DFT results

Task: estimate the r2SCAN shifted to the HSE06 gap result for triclinic KH2PO4 (P-1).
Answer: direct absorption onset at α = 1 μm⁻¹ 8.39 eV, calculated blueshift of the absorption onset from the bandgap 1.27 eV, direct absorption onset at α = 10 μm⁻¹ 9.07 eV, direct optical absorption coefficient α at λ = 589 nm 0.00 per μm and maximum theoretical PV efficiency for a 0.5-micrometer-thick absorber (direct absorption only) 0.0 %

Task: estimate the r2SCAN result for orthorhombic SrDy2S4 (Pnma).
Answer: elastic stiffness constant C11 89.2 GPa, elastic stiffness constant C12 36.6 GPa, elastic stiffness constant C13 38.2 GPa, elastic stiffness constant C22 134 GPa, elastic stiffness constant C23 46.1 GPa and elastic stiffness constant C33 124 GPa

Task: estimate the r2SCAN result for tetragonal MgZr2Pt (P4mm).
Answer: ⟨V_Bader⟩(Mg) 7.7 Å3, ⟨V_Bader⟩(Zr) 21.6 Å3 and ⟨V_Bader⟩(Pt) 29.8 Å3

Task: estimate the r2SCAN result for tetragonal V4Ru5Pd (P4/mmm).
Answer: palladium electric field gradient (Vzz) 1.78 ×10²¹ V/m², EFG asymmetry (Pd) 0.00, magnitude of the Pd quadrupole coupling constant 28.4 MHz and highest ν_NQR(Pd) 8.53 MHz

Task: estimate the r2SCAN+rVV10 result for rhombohedral Ba4NpS6 (R-3c).
Answer: Np magnetic moment 2.93 μB

Task: estimate the r2SCAN shifted to the HSE06 gap result for triclinic Ca2AgZnF8 (P-1).
Answer: long-wavelength refractive index 1.56, high-frequency dielectric constant ε∞ 2.45, n at 589 nm 1.59, Δn(λ → ∞) 0.122, refractive-index anisotropy at 589 nm 0.143 and V-number 31

Q: What does r2SCAN give for monoclinic Zn6Ga5Al (C2/m)?
A: The ⟨q_Bader⟩(Zn) is -0.07 e, the ⟨q_Bader⟩(Ga) is -0.08 e and the ⟨q_Bader⟩(Al) is 0.84 e.

Q: What does r2SCAN give for BaSr2F8 (Cm)?
A: The CBM effective mass is 46.00 m₀.

Q: What does r2SCAN+rVV10 give for Rb3PbCl5 (Pnma)?
A: The ⟨q_Bader⟩(Rb) is 0.86 e, the ⟨q_Bader⟩(Pb) is 1.31 e and the ⟨q_Bader⟩(Cl) is -0.77 e.

Q: What does r2SCAN give for Rb3K3HgF8 (R-3m)?
A: The mean atomic volume is 21.3 Å^3/atom.

Q: What does r2SCAN give for tetragonal La2Cu4AuGa3 (P-4m2)?
A: The reflectance (λ = 450 nm) is 52 %, the reflectance (λ = 550 nm) is 54 %, the reflectance (λ = 633 nm) is 66 % and the reflectance (λ = 650 nm) is 65 %.

Task: estimate the r2SCAN+rVV10 result for hexagonal Fr2NaSb (P6_3/mmc).
Answer: ⟨V_Bader⟩(Fr) 49.1 Å3, ⟨V_Bader⟩(Na) 14.1 Å3 and ⟨V_Bader⟩(Sb) 71.8 Å3

Q: What does r2SCAN shifted to the HSE06 gap give for cubic Zn3MnSe4 (P-43m)?
A: The direct optical absorption coefficient α at λ = 589 nm is 0.00 per μm and the maximum theoretical PV efficiency for a 0.5-micrometer-thick absorber (direct absorption only) is 12.8 %.

Q: What does r2SCAN+rVV10 give for orthorhombic FrGdMnSe3 (Cmcm)?
A: The magnitude of the spin contribution to the gadolinium magnetic moment in the presence of SOC is 6.96 μB and the magnitude of the spin contribution to the manganese magnetic moment in the presence of SOC is 4.14 μB.

Task: estimate the r2SCAN result for tetragonal LaAu6Al (P4/mmm).
Answer: La 5d PDOS at EF (states/eV/La atom) 0.56, La 4f PDOS at EF (states/eV/La atom) 0.087, Au 5d PDOS at EF (states/eV/Au atom) 0.077 and Al 3p PDOS at EF (states/eV/Al atom) 0.42

Q: What does r2SCAN give for Fr3(HSeO4)(SeO4) (Cm)?
A: The effective mass mn* for electrons 20° away from [101] is 0.46 m₀, the effective mass mn* for electrons 4° away from [10−1] is 0.50 m₀ and the effective mass of electrons along the crystallographic b axis is 0.53 m₀.

Task: estimate the r2SCAN result for tetragonal ZnAl2S4 (P-42m).
Answer: K/G 1.73, vl 6.07 km/s, shear sound velocity 3.47 km/s, mean acoustic wave velocity 3.85 km/s, T_Debye 419 K and κph,min 0.96 W/mK

Task: estimate the r2SCAN result for hexagonal Zr4PN2S (P-6m2).
Answer: color coordinate L* 78, a* coordinate in CIELAB color space 6, b* -3 and metric chroma C*ab 6

Q: What does r2SCAN give for orthorhombic LaMnSi2 (Cmcm)?
A: The real part of the dielectric function at 633 nm is 3.0 and the imaginary relative permittivity (2nk) at 633 nm is 21.

Q: What does r2SCAN + SOC give for trigonal RbGaSbH (P3m1)?
A: The SOC-induced valence-band spin splitting is 0.00 meV, the energy separation of the spin-split conduction bands is 5 meV and the conduction-band spin-splitting constant α is 0.58 eV Å.

Q: What does r2SCAN+rVV10 give for Ba4SbAs2 (I-42d)?
A: The ħω_p (intraband, unscreened) is 1.44 eV, the first (lowest) plasmon energy is 10.18 eV, the solar absorptivity of the opaque material is 71 %, the daylight transmission at 10 nm thickness is 47 %, the spectral extent of optical hyperbolicity is 0.00 eV and the average interband dielectric loss factor ε″ over the 800–2500 nm band is 6.1.

Task: estimate the r2SCAN result for cubic Ba2NdRuO6 (Fm-3m).
Answer: E_f -2.65 eV per atom

Task: estimate the r2SCAN result for Ca2RhPt3As4 (P-4m2).
Answer: real part of the dielectric function at 633 nm -6.6 and imaginary relative permittivity (2nk) at 633 nm 12

Q: What does r2SCAN give for monoclinic Ag2CuAlO4 (P2/m)?
A: The dNN(Al–O) is 1.90 Å, the dNN(Cu–O) is 1.98 Å and the dNN(Ag–O) is 2.08 Å.

Q: What does r2SCAN give for orthorhombic LaYCu2 (Amm2)?
A: The mean atomic volume is 23.3 Å^3/atom.

Task: estimate the r2SCAN+rVV10 result for triclinic C5H7N11O6 (P-1).
Answer: dNN(H–N) 1.01 Å, dNN(C–H) 1.08 Å, dNN(O–N) 1.22 Å, dNN(C–N) 1.30 Å, shortest N–N bond length 1.33 Å and shortest C–C bond length 1.38 Å

Task: estimate the r2SCAN result for hexagonal ScTiNi4Ga2 (P-6m2).
Answer: magnitude of the Ti quadrupole coupling constant 20.1 MHz, highest ν_NQR(Ti) 4.32 MHz, gallium electric field gradient (Vzz) 11.5 ×10²¹ V/m², EFG asymmetry (Ga) 0.00, magnitude of the Ga quadrupole coupling constant 47.3 MHz and highest ν_NQR(Ga) 23.7 MHz

Q: What does r2SCAN give for rhombohedral Sc2NTe (R-3m)?
A: The absorption cross section per unit volume of a small sphere in water from 400 to 700 nm is 13 μm²/μm³ and the absorption cross section per unit volume of a small sphere in water from 700 to 1350 nm is 9.9 μm²/μm³.

Task: estimate the r2SCAN+U+rVV10 result for monoclinic CaMn5Br12 (C2/m).
Answer: effective mass of electrons along the crystallographic b axis 1.1 m₀ and electron m* (∥ a) 1.1 m₀

Q: What does r2SCAN give for trigonal PrPmO2S (P3m1)?
A: The dNN(Pm–O) is 2.35 Å, the dNN(Pr–O) is 2.38 Å and the dNN(Pm–S) is 2.98 Å.

Q: What does r2SCAN give for Ca2Pd4Ge3As (P-4m2) (remark: metallic, and in good metals electrons carry most of the heat)?
A: The K/G is 5.69, the vl is 4.17 km/s, the shear sound velocity is 1.57 km/s, the mean acoustic wave velocity is 1.78 km/s, the T_Debye is 199 K and the κph,min is 0.57 W/mK.

Q: What does r2SCAN+rVV10 give for monoclinic LaGeSe3 (P2_1/c)?
A: The energy above hull (E_hull) is 2 meV per atom, the atomisation energy per atom is 4.62 eV per atom and the density is 5.61 g cm⁻³.